LAK with a full core hole on r²SCAN geometries predicts that an O atom (neighbours Ga at 1.93 Å (which has 4 O), Ga at 2.17 Å (6 O), In at 2.21 Å (6 O), In at 2.22 Å (5 O)) in amorphous In-Ga-O with In:Ga = 1:5 (melt-quench model no. 2, without defects, 1 eV smearing, energy calibration from the experimental ZnO peak position) (remark: such values missed their lab check; a learned potential made the glass) has an onset of the O K-edge absorption (where the cross-section reaches 0.25 Mb) of 532.16 eV, a centroid of the O K-edge absorption (over 528 to 548 eV) of 538.20 eV, a peak energy of the O K-edge absorption (1st of 3 peaks) of 533.6 eV, a peak energy of the O K-edge absorption (2nd of 3 peaks) of 539.1 eV and a peak energy of the O K-edge absorption (3rd of 3 peaks) of 543.9 eV.
DFT-HSE06 gives antisite nitrogen on the boron sublattice adjacent to interstitial hydrogen in h-BN (at the measured lattice, charge -2, spin 1/2, about C1 symmetry, nucleus: N with 1 N at 1.35 Å and 2 B at 1.50 to 1.56 Å, part of the defect and with the most spin) a principal ¹⁴N hyperfine value (smallest in size) of -2.76 MHz, a principal ¹⁴N hyperfine value (middle in size) of -3.68 MHz, a principal ¹⁴N hyperfine value (largest in size) of 83.3 MHz and a core-polarization part of the isotropic ¹⁴N hyperfine coupling of -28.6 MHz.
DFT-r2SCAN predicts that a Zn atom (bonded to 4 O; 3.62 Å from the defect) at interstitial H (charge -1; as H on metal; nearest metals Zn at 1.6 Å, Zn at 1.9 Å, Zn at 2.1 Å, Zn at 3.0 Å and Zn at 3.1 Å) in amorphous In-Zn-O with In:Zn = 1:5 (remark: not checked against measurements; a learned potential made the glass; usually not the lowest form at this charge; without the cell's charged background, about 0.2 eV higher per unit of positive charge; with the core hole its sign may differ) has an initial-state Zn 1s binding-energy shift (relative to its element's mean in the defect-free film) of 0.27 eV and an initial-state Zn 1s binding-energy shift (relative to the same atom without the defect) of -0.06 eV.
HSE06 on r²SCAN geometries predicts that an O atom (bonded to 1 In and 2 Ga; 2.23 Å from the defect) at interstitial H (charge +1; as a hydroxyl; nearest metals Ga at 2.5 Å, In at 2.9 Å, In at 2.9 Å, Ga at 3.0 Å and Ga at 3.2 Å) in amorphous In-Ga-O with In:Ga = 1:2 (remark: such values missed their lab check; a learned potential made the glass; the structure isn't a minimum in HSE06) has a quadrupole coupling C_Q of ¹⁷O of 5.29 MHz.